Computed values

formula, symmetry, theory, result
TiVSe2I2, Imm2, r2SCAN+rVV10 shifted to the HSE06 gap, n(0) 2.75; ion-clamped dielectric constant 7.57; real refractive index (589 nm) 3.27; optical birefringence (λ → ∞) 0.114; birefringence (λ = 589 nm) 0.523; photon energy at which the direct absorption coefficient reaches 1 μm⁻¹ 1.53 eV
C6H5IO, P212121, r2SCAN+rVV10 shifted to the HSE06 gap, n(0) 1.84; ion-clamped dielectric constant 3.39; real refractive index (589 nm) 1.89; optical birefringence (λ → ∞) 0.140; birefringence (λ = 589 nm) 0.156; νd 23
Cu2InGaS4, I-4, r2SCAN shifted to the HSE06 gap, n(0) 2.62; ion-clamped dielectric constant 6.89; real refractive index (589 nm) 2.88; optical birefringence (λ → ∞) 0.022; birefringence (λ = 589 nm) 0.054; photon energy at which the direct absorption coefficient reaches 1 μm⁻¹ 1.72 eV
C8H6Br4, P21/c, r2SCAN+rVV10 shifted to the HSE06 gap, n(0) 1.89; ion-clamped dielectric constant 3.58; real refractive index (589 nm) 1.95; optical birefringence (λ → ∞) 0.249; birefringence (λ = 589 nm) 0.289; νd 20
Cs2Pd3USe6, Fmmm, r2SCAN+rVV10 shifted to the HSE06 gap, n(0) 2.63; ion-clamped dielectric constant 6.89; real refractive index (589 nm) 2.85; optical birefringence (λ → ∞) 0.220; birefringence (λ = 589 nm) 0.265; photon energy at which the direct absorption coefficient reaches 1 μm⁻¹ 1.67 eV
C10H8Br2Cl2CuN2, P21/c, r2SCAN+rVV10 shifted to the HSE06 gap, n(0) 1.81; ion-clamped dielectric constant 3.26; real refractive index (589 nm) 1.84; optical birefringence (λ → ∞) 0.258; birefringence (λ = 589 nm) 0.273; νd 30
FrLiMgS2, I-4m2, r2SCAN+rVV10 shifted to the HSE06 gap, n(0) 1.98; ion-clamped dielectric constant 3.94; real refractive index (589 nm) 2.04; optical birefringence (λ → ∞) 0.007; birefringence (λ = 589 nm) 0.007; νd 24
Nb2MoO6, C2/m, r2SCAN+U shifted to the HSE06 gap, n(0) 3.49; ion-clamped dielectric constant 12.2; real refractive index (589 nm) 2.62; optical birefringence (λ → ∞) 1.528; birefringence (λ = 589 nm) 0.899; photon energy at which the direct absorption coefficient reaches 1 μm⁻¹ 0.81 eV
Bi2ScCrO6, P21/c, r2SCAN+U shifted to the HSE06 gap, n(0) 2.45; ion-clamped dielectric constant 6.01; real refractive index (589 nm) 2.55; optical birefringence (λ → ∞) 0.035; birefringence (λ = 589 nm) 0.038; νd 19
NaAgPuS3, P21/m, r2SCAN shifted to the HSE06 gap, n(0) 2.72; ion-clamped dielectric constant 7.37; real refractive index (589 nm) 2.46; optical birefringence (λ → ∞) 0.762; birefringence (λ = 589 nm) 0.323; photon energy at which the direct absorption coefficient reaches 1 μm⁻¹ 1.25 eV
AgNpTiO6, P-31c, r2SCAN shifted to the HSE06 gap with spin–orbit coupling, n(0) 2.64; ion-clamped dielectric constant 6.97; real refractive index (589 nm) 2.69; optical birefringence (λ → ∞) 0.306; birefringence (λ = 589 nm) 0.280; photon energy at which the direct absorption coefficient reaches 1 μm⁻¹ 1.79 eV
Sr6CdZr(BO3)6, R-3, r2SCAN shifted to the HSE06 gap, n(0) 1.74; ion-clamped dielectric constant 3.03; real refractive index (589 nm) 1.76; optical birefringence (λ → ∞) 0.018; birefringence (λ = 589 nm) 0.020; νd 56
NaBeCl3, P-1, r2SCAN+rVV10 shifted to the HSE06 gap, n(0) 1.61; ion-clamped dielectric constant 2.61; real refractive index (589 nm) 1.63; optical birefringence (λ → ∞) 0.019; birefringence (λ = 589 nm) 0.020; νd 54
CaSiSe3, P21/c, r2SCAN+rVV10 shifted to the HSE06 gap, n(0) 2.31; ion-clamped dielectric constant 5.34; real refractive index (589 nm) 2.45; optical birefringence (λ → ∞) 0.062; birefringence (λ = 589 nm) 0.095; νd 12
C13H9BF2N2S, Cc, r2SCAN+rVV10 shifted to the HSE06 gap, n(0) 2.02; ion-clamped dielectric constant 4.07; real refractive index (589 nm) 2.49; optical birefringence (λ → ∞) 0.599; birefringence (λ = 589 nm) 1.174; photon energy at which the direct absorption coefficient reaches 1 μm⁻¹ 2.31 eV
KSr3RhO6, R-3c, r2SCAN shifted to the HSE06 gap, n(0) 2.57; ion-clamped dielectric constant 6.59; real refractive index (589 nm) 1.73; optical birefringence (λ → ∞) 0.526; birefringence (λ = 589 nm) 1.006; photon energy at which the direct absorption coefficient reaches 1 μm⁻¹ 1.53 eV
Mg2OsH6, Fm-3m, r2SCAN shifted to the HSE06 gap, n(0) 2.18; ion-clamped dielectric constant 4.73; real refractive index (589 nm) 2.23; νd 34; photon energy at which the direct absorption coefficient reaches 1 μm⁻¹ 5.27 eV; calculated energy difference ΔE (absorption onset minus band gap) 0.61 eV
GaGeV8S16, P-4m2, r2SCAN shifted to the HSE06 gap, n(0) 3.36; ion-clamped dielectric constant 11.3; real refractive index (589 nm) 3.33; optical birefringence (λ → ∞) 0.098; birefringence (λ = 589 nm) 0.520; photon energy at which the direct absorption coefficient reaches 1 μm⁻¹ 1.25 eV
C2H7BF4N4O, P21/c, r2SCAN+rVV10 shifted to the HSE06 gap, n(0) 1.54; ion-clamped dielectric constant 2.36; real refractive index (589 nm) 1.55; optical birefringence (λ → ∞) 0.165; birefringence (λ = 589 nm) 0.174; νd 52
BiIn2GaS6, C2/c, r2SCAN+rVV10 shifted to the HSE06 gap, n(0) 2.64; ion-clamped dielectric constant 6.97; real refractive index (589 nm) 2.89; optical birefringence (λ → ∞) 0.106; birefringence (λ = 589 nm) 0.156; photon energy at which the direct absorption coefficient reaches 1 μm⁻¹ 2.75 eV
K6I5Br, C2/m, r2SCAN shifted to the HSE06 gap with spin–orbit coupling, n(0) 1.71; ion-clamped dielectric constant 2.92; real refractive index (589 nm) 1.75; optical birefringence (λ → ∞) 0.000; birefringence (λ = 589 nm) 0.000; νd 28
Cs6MgCl8, Fm-3m, r2SCAN+rVV10 shifted to the HSE06 gap, n(0) 1.55; ion-clamped dielectric constant 2.41; real refractive index (589 nm) 1.57; νd 49; photon energy at which the direct absorption coefficient reaches 1 μm⁻¹ 5.58 eV; calculated energy difference ΔE (absorption onset minus band gap) 0.12 eV
SnB4S7, Pmn21, r2SCAN shifted to the HSE06 gap, n(0) 2.65; ion-clamped dielectric constant 7.05; real refractive index (589 nm) 2.81; optical birefringence (λ → ∞) 0.097; birefringence (λ = 589 nm) 0.138; νd 14
LiCaMnH8, I-4, r2SCAN shifted to the HSE06 gap, n(0) 1.90; ion-clamped dielectric constant 3.62; real refractive index (589 nm) 1.94; optical birefringence (λ → ∞) 0.021; birefringence (λ = 589 nm) 0.020; νd 32